{"compound": "Au2Sc(1 0 0) slab", "space_group": "I4/mmm", "system": "7.0 Å film", "method": "PBE", "electronic density of states near the Fermi level (within about 0.2 eV) [states/eV per atom]": 0.502}
{"compound": "Ti2HfN3(1 1 0) slab", "space_group": "I4/mmm", "system": "6.5 Å film", "method": "r²SCAN+rVV10", "electronic density of states near the Fermi level (within about 0.2 eV) [states/eV per atom]": 0.352}
{"compound": "RuAl (ruthenium monoaluminide)", "system": "(110)-oriented film, about 12 Å thick, with Mg for the outermost Al", "method": "PBEsol", "electronic density of states near the Fermi level (within about 0.2 eV) [states/eV per atom]": 1.046}
{"compound": "TaGeC2", "space_group": "P63mc", "method": "PBE", "electronic density of states near the Fermi level (within about 0.2 eV) [states/eV per atom]": 0.306}
{"compound": "Ni3FeB2(1 1 0) slab", "space_group": "Fmm2", "system": "7.2 Å film", "method": "PBEsol", "remark": "not the ground state", "electronic density of states near the Fermi level (within about 0.2 eV) [states/eV per atom]": 0.847, "spin polarization around the Fermi energy [%]": -43.71, "maximum local spin moment [μ_B]": 2.523}
{"compound": "GaNi2Mg(1 1 0) slab", "space_group": "Fm-3m", "system": "8.3 Å film", "method": "PBEsol", "electronic density of states near the Fermi level (within about 0.2 eV) [states/eV per atom]": 0.508}
{"compound": "Al2GaNi2(11-20) slab", "space_group": "P3m1", "system": "8.0 Å film", "method": "PBEsol", "remark": "doubtful", "electronic density of states near the Fermi level (within about 0.2 eV) [states/eV per atom]": 0.470}
{"compound": "Al2Cu2Pt", "system": "(001)-oriented film, about 13 Å thick ({110} on the underlying tetragonal axes), with Ni for the outermost Cu", "method": "PBE", "electronic density of states near the Fermi level (within about 0.2 eV) [states/eV per atom]": 0.316}